At the RPBE//rev-vdW-DF2 level, the reaction Ru(CH2CHCHCH2)(PhEt)* → Ru(cyclo[C(CH2CH2)CHCHCHCHCH])(CH2CHCHCH2)* + H* on Ru(10-15) precovered with 5.9 CO per nm² (1.69 nm² cell, PhEt: ethylbenzene) shows a ΔE_a,app (covered − clean), with gas-phase reference states of 2.31 eV.